Simulation summary

formula; symmetry; case; functional; remark; result
SiBrI₃* → SiI₃* + Br* on C49 TiSi₂(021) (Si-terminated, a < c < b setting); -; -; RPBE//rev-vdW-DF2; "not checked against measurements; the surface itself rearranges; an adsorbate has partly split"; reaction energy for separately adsorbed reactants and products -0.79 eV
α-Al2O3; R-3c; Be on Al's site, charge +2, spin 3/2, about C3 symmetry, nucleus: Al with 6 O at 1.85 to 1.97 Å, 3.41 Å from the atom with the most spin, mean of 3 alike; r²SCAN on HSE06 geometries; the isotropic part lacks core polarization; "isotropic ²⁷Al HFCC -1.86 MHz; axial part b of the aluminum-27 hyperfine interaction (A∥ = A_iso + 2b) 0.20 MHz"
Mo; Im-3m; V replacing Mo at a ⟨100⟩ dislocation of edge character, Burgers vector b = ⟨100⟩, ξ = ⟨011⟩, glide on (011), linear defect density of 1 per 8.9 Å; GGA-PBEsol; -; "shortest interatomic distance to V at the core 2.46 angstrom; Löwdin charge on V at the dislocation core 0.25 e; core-centre distance of the minimum-energy site 1.7 angstrom; excess Voronoi volume of its most stable site in the clean dislocation core -6.2 %"
single Mo adatom on the Al_0.75Zr_0.25 top layer of Al(111); -; -; transition-state theory on RPBE with r²SCAN+rVV10's prefactor; "not checked against measurements; a lower route may have been missed; the adatom is metastable, as it's lower once it enters or rearranges the surface; functionals disagree on its spin; the added element's arrangement is assumed; the prefactor is assumed, and may be tenfold off"; "single-path rate of place exchange between adatom and surface atom at 25 °C 55000 s⁻¹; single-path rate of place exchange between adatom and surface atom at 100 °C 1.9e+06 s⁻¹; single-path rate of place exchange between adatom and surface atom at 250 °C 1.1e+08 s⁻¹; single-path rate of place exchange between adatom and surface atom at 400 °C 1e+09 s⁻¹"
O vacancy near the interface in HfO₂/SiO₂/Si(110); -; in amorphous SiO₂, 1.2 Å from interface 1 with the upper Si(110) face, site coordinated by 2 Si; r2SCAN meta-GGA; "one site in one model; one charge is only metastable; the defect moves or rebonds away from this site; not converged with the cell's size; the same calculation in HSE06 missed its lab check"; defect level (+1/0) above E_V of silicon -1.36 eV
HfZrO₄; Pc; strontium substituting for hafnium (Sr_Hf), polar orthorhombic phase, Hf and Zr in alternate (001) planes, charge -1, spin 1/2, about C1 symmetry, nucleus: Sr with 8 O at 2.32 to 3.06 Å, part of the defect, 2.34 Å from the atom with the most spin; PBEsol on HSE06 geometries; "this charge is never the stable one; the isotropic part lacks core polarization"; "a_iso(⁸⁷Sr) -13.9 MHz; ⁸⁷Sr anisotropic hyperfine coupling b (A∥ = a + 2b) -6.79 MHz"
MgO; Fm-3m; Os on Mg's site, charge -1, spin 1/2, about D4h symmetry, nucleus: Os with 6 O at 2.19 to 2.43 Å, part of the defect and with the most spin; PBEsol on HSE06 geometries; "transition-metal guests' couplings missed their lab check; much of the isotropic part may be the PAW potential's error; the PAW potential made test molecules' isotropic parts too large; the orbital term is left out, and may be large; the isotropic part lacks core polarization"; ¹⁸⁹Os isotropic hyperfine coupling constant 1167 MHz
a-HfAl₂O₅; -; one H2 molecule, at one cell's bottleneck, in a ring of 3 Al, 2 Hf and 5 O atoms, centred 1.85 Å from the nearest atom of the undisturbed glass, closest contact H to O 1.79 Å; transition-state theory on r²SCAN+rVV10; "not checked against measurements; a learned potential made the glass; for the intact gas, which may also react with the glass; uncertain by an order of magnitude or more; a real film may be far more permeable"; "log₁₀[P/(mol m⁻¹ s⁻¹ Pa⁻¹)] (that cell, dilute gas, 25 °C) -39.2; log₁₀[P/(mol m⁻¹ s⁻¹ Pa⁻¹)] (that cell, dilute gas, 200 °C) -29.7; log₁₀[P/(mol m⁻¹ s⁻¹ Pa⁻¹)] (that cell, dilute gas, 400 °C) -24.9"